DFT results

| Crystal | Space group | System | Functional | Remark | Result |
|---|---|---|---|---|---|
| ordered NbW0.8Mo0.2(101) | No. 123 | d_slab = 6.3 Å | HSE06 | - | DOS near EF (about ±0.2 eV) 0.709 states/eV per atom |
| Pt2AgZn2 | - | (100)-oriented film, around 7 Å in thickness, indices relative to the ordered structure's axes | MVS | - | DOS near EF (about ±0.2 eV) 0.288 states/eV per atom |
| Co2AsTe2 | No. 194 | 2D sheet, 2 ML | r²SCAN+rVV10 | - | DOS near EF (about ±0.2 eV) 0.439 states/eV per atom |
| Co2BiO6 | P-31m | (11-20) surface, 4.9 Å film | LDA | - | DOS near EF (about ±0.2 eV) 0.713 states/eV per atom; degree of spin polarisation around EF -60.77 %; max. atomic spin moment ms 0.918 μB |
| NbMo3 | No. 166 | - | PBEsol | - | DOS near EF (about ±0.2 eV) 0.503 states/eV per atom; mean carrier speed at the Fermi energy 7.363 10⁵ m/s |
| Ta2Ru3Al(110) | No. 123 | d_slab = 8.8 Å | PBEsol | doubtful | DOS near EF (about ±0.2 eV) 0.485 states/eV per atom |
| Ni3Cu7(010) | No. 12 | d_slab = 3.5 Å | PBEsol | - | DOS near EF (about ±0.2 eV) 1.092 states/eV per atom |
| Ca2PtAu(110) | No. 11 | d_slab = 10.2 Å | HSE06 | - | DOS near EF (about ±0.2 eV) 0.296 states/eV per atom |
| Ti3C | Immm | (100) surface, 9.1 Å film | r2SCAN | - | DOS near EF (about ±0.2 eV) 0.780 states/eV per atom |
| NiCu5Al4 | No. 8 | - | N12 | - | DOS near EF (about ±0.2 eV) 0.292 states/eV per atom |
| Pd4As | No. 114 | - | HSE06 | - | DOS near EF (about ±0.2 eV) 0.437 states/eV per atom |
| Ta5Te2 | No. 139 | - | r²SCAN+D3(BJ) | - | DOS near EF (about ±0.2 eV) 0.617 states/eV per atom |